CaZnSi2N4 [I-4] by SevenNet-0 (machine-learned potential) → lowest zone-center optical phonon frequency (negative if imaginary) 153.9 cm^-1
SiC2N4 [Pn-3m, #224], at p = 2 GPa by GGA-PBEsol (remark: without LO-TO splitting) → highest Γ-point phonon frequency 2460 cm^-1